DFT results

* an O vacancy near the interface of orthorhombic HfO2(100) on amorphous SiO2, 5.7 Å into the orthorhombic HfO2 from interface 2, at a site bonded to 3 Hf: HSE06 (remark: one site in one model; this method missed its lab check) unrelaxed +1 → 0 transition level above the valence band of orthorhombic HfO₂ 5.10 eV, Franck-Condon relaxation energy in charge state 0 after the vertical transition from +1 1.02 eV, unrelaxed 0 → +1 transition level above the valence band of orthorhombic HfO₂ 2.99 eV, Franck-Condon relaxation energy in charge state +1 after the vertical transition from 0 1.09 eV, total mass-weighted displacement, +1/0 3.9 amu^½ Å